At the r²SCAN-D4//ωB97X-D3(BJ) level, Rh(C2H4)2(acac) + HBr → RhH(C2H4)2(acac)Br (gas phase, oxidative addition) (acac: acetylacetonate) (remark: the same calculation in ωB97M-V missed its lab check on transition metals' reaction enthalpies) shows an enthalpy of reaction at 298 K of -18.4 kJ mol⁻¹.
At the CCSD(T)//ωB97X-D3(BJ) level, the gas-phase ligand exchange SiH2I2 + In(CH3)3 → SiHI2CH3 + InH(CH3)2 (remark: not checked against measurements) shows an enthalpy of reaction at 298 K of -31.3 kJ mol⁻¹.
At the r²SCAN-D4//ωB97X-D3(BJ) level, the gas-phase protolysis Rh(EtCp)(chd) + CH3OH → Rh(CH3O)(chd) + EtCpH (EtCpH: 1-ethylcyclopentadiene, chd: 1,3-cyclohexadiene) (remark: the same calculation in ωB97M-V missed its lab check on transition metals' reaction enthalpies) shows an enthalpy of reaction at 298 K of 157.0 kJ mol⁻¹.
At the PBE0-D3(BJ)//ωB97X-D3(BJ) level, the gas-phase abstraction HfI4 + SiCl3 → HfI3 + SiCl3I (remark: the same calculation in ωB97M-V missed its lab check on transition metals' reaction enthalpies; strong spin-orbit coupling is left out) shows an enthalpy of reaction at 298 K of 52.3 kJ mol⁻¹.